Calculated properties

compound  symmetry  method  calculated band gap [eV]  experimental value
rhombohedral Ge$_2$Te$_3$  #166  HSE06  0.00  -
hexagonal AlCo$_5$  #189  r2SCAN  0.00  -
Bi2Pt2O7  Fd-3m  r2SCAN  1.03  -
BeB2C2  Pmmn  HSE06  1.08  -
trigonal N$_2$Sr$_3$  #164  HSE06  0.00  -
C12N2Br2F8  P21/c  G0W0 with spin-orbit coupling  4.10  -
rhombohedral Ir$_2$Si$_3$  #167  r2SCAN  0.00  -
ZnAl2GeN4  I-42m  HSE06  4.27  -
tetragonal AgLaNb$_2$O$_7$  #119  HSE06  2.63  -
rhombohedral AsSbSe$_2$Te  #160  HSE06  0.48  -
rhombohedral AlSiTe$_3$  #148  HSE06  1.88  -
4H-BaMnO$_3$  -  HSE06  3.48  -
Li2CaSiO4  I-42m  HSE06  7.23  -
SrPd2As2  I4/mmm  r2SCAN+rVV10  0.00  band gap 0 eV (ThCr2Si2 type, collapsed tetragonal, a metal, no gap)
triclinic I$_6$PdSe$_2$  #2  DD-r2SCANH with spin-orbit coupling  0.95  -
rhombohedral B$_2$GeO$_6$Sr  #148  HSE06  6.50  -
In3Se2S2  C2/m  r2SCAN  1.46  -
orthorhombic F$_3$FeLi  #36  HSE06  3.95  -
monoclinic O$_4$Ti$_2$V  #12  r2SCAN+U  1.23  -
trigonal CaCu$_2$Se$_2$  #164  HSE06  1.87  -
monoclinic Ag$_2$BrI$_3$  #11  HSE06  1.27  -
trigonal Mg$_2$P$_2$Zn  #156  r2SCAN  1.37  -
tetragonal Cu$_3$RhTi$_8$  #123  r2SCAN  0.00  -
orthorhombic Bi$_{24}$O$_{41}$V$_2$  #16  HSE06  2.93  -